{"compound": "Cs2Cu2ZrTe4", "space_group": "C2", "method": "r²SCAN", "E − E(C222 order, 100% unlike pairs) [meV/atom]": 121.6}